At the r2SCAN meta-GGA level, a neutral missing B atom (VB) in hexagonal hafnium diboride (boron chemical potential at its upper limit) shows a formation energy before relaxation of 3.26 eV.